Computed values

Ga4AlP4Sb (Imm2), -2% biaxial strain in the (001) plane by HSE06 → largest P–ligand distance in the first coordination shell 2.379 Å, ε⊥ (normal to the (001) plane) 1.734 %